With HSE06, we obtain for the Σ13 (320)[001] symmetric tilt grain boundary in diamond-cubic C (remark: not checked against measurements) a work of separation into two free surfaces of 8.51 J m⁻².
Calculations on an In atom (bonded to 5 O at 2.04 to 2.27 Å) in amorphous InGaZnO4 (cooled at 270 K/ps) (defect-free, quenched sample 8) with r²SCAN (remark: such values missed their lab check, which had only other elements; a learned potential made the glass) yield a ¹¹⁵In C_Q of -277 MHz and an asymmetry η<sub>Q</sub> of the quadrupole coupling tensor of 0.57.
With r²SCAN, we obtain for a vacant Al site (VAl) in Al<sub>3</sub>Zr (I4/mmm) (Al sublattice 4d, Strukturbericht D0_23) a ΔV<sub>rel</sub>, 200-site supercell of 0.0 Å3 and a minimum distance between the vacant lattice site and Al of 2.79 Å.
With r²SCAN, we obtain for the B–vacancy complex in Cu (Fm-3m) (B neighboring 12 Cu, incl. vacancy formation, μ_B from B<sub>2</sub>H<sub>6</sub> with H<sub>2</sub> as product) (remark: not checked against measurements) a heat of solution without zero-point correction of 1.92 eV and a ZPE-corrected solution energy of 1.50 eV.
With CCSD(T)//ωB97X-D3(BJ), we obtain for the reaction YOCl(g) → YO(g) + Cl(g) (remark: not checked against measurements) a bond cleavage energy at 0 K of 4.63 eV.
With DD-PBE0 on HSE06 geometries, we obtain for a N-on-O substitution (NO) in alpha-quartz GeO<sub>2</sub> (P3<sub>1</sub>21) (charge state +1, total spin 1, approximate point group C1) (remark: a lower, rearranged state exists) an integrated spin density summed over all Ge sites of -0.01 electrons, an integrated spin density summed over all N sites of 1.87 electrons and an integrated spin density summed over all O sites of 0.14 electrons.
With r²SCAN, we obtain for SiGe:In (F-43m, N_In = 3.7×10²⁰ cm⁻³, 1.56% of Si sites) (ordered alloy phase, periodic dopants in the neutral charge state, undoped r2SCAN lattice vectors, spin-orbit effects omitted) (remark: the same calculation in HSE06 missed its lab check) a hole optical mass from rigid-band filling of the pure host to the same carrier concentration of 0.298 m0 and a rigid-band unscreened plasma energy of the pristine host at equal hole density of 1.30 eV.
With CCSD(T)//PBE0-D3(BJ), we obtain for the gas-phase reaction BiH2(OiPr) → BiH2(OH) + propene (remark: not checked against measurements) a one-step activation enthalpy at 298 K of 246.7 kJ mol⁻¹.
With r2SCAN+rVV10//rev-vdW-DF2, we obtain for the reaction Mo(CO)* → Mo* + CO* on Si-terminated hexagonal MoSi2(10-11) (remark: this method puts whole depositions too far uphill) a reaction energy with each species adsorbed separately of 0.45 eV.
With r²SCAN, we obtain for single missing O atom in a stack of amorphous SiO<sub>2</sub> between two Pt(111) electrodes (3.8 angstrom from the electrode's outer atomic plane at interface no. 1, inside non-crystalline SiO<sub>2</sub>, bonding partners 2 Si, 9.9×10¹³ per square centimetre) (remark: one site in one model; includes a wider rearrangement of the stack; not checked against measurements) an E<sub>f</sub> at the electrode's E<sub>F</sub> (O<sub>2</sub> molecule reference) of 5.19 eV, a ΔE(O at this site → O interstitial inside the metal electrode), negative if downhill of 5.94 eV and an energy to move O from this site to the nearer interface (negative if favorable) of 3.50 eV.
With RPBE, we obtain for interstitial O in W (Im-3m) (in the lowest form on its migration path) (remark: the same calculation in PBEsol missed its lab check) a relaxation volume ΔV<sub>rel</sub> of 9.9 Å3.
With PBE0-D3(BJ)//ωB97X-D3(BJ), we obtain for the gas-phase ion-pair formation e⁻ + BCl2(dmae) → BCl2⁻ + dmae⁺ (rearranged) + e⁻ (dmae: 2-dimethylaminoethoxo) (remark: not checked against measurements) a thermodynamic energy threshold E<sub>thr</sub> at 0 K of 9.94 eV.